DFT results

formula; system; theory; remark; stable charge across the gap of Si0.5Ge0.5 [e]
interstitial oxygen near the SiO2-on-Si0.5Ge0.5(001) interface, Si0.5Ge0.5 strained to Si; 7.0 Å into the Si0.5Ge0.5 from interface 2, bonded to 2 Si at charge 0; TASK; "one site in one model; shallow levels aren't counted"; 0.00
a Si dangling bond (backed by one Ge, one O and one Si) with Sb in place of the Si near the interface of HfO2/SiO2 on Si0.5Ge0.5(001) strained to Si; 0.6 Å into the Si0.5Ge0.5 from interface 1, the upper (001) face of Si0.5Ge0.5 against SiO2; HISS; "one site in one model; shallow levels aren't counted"; 0.00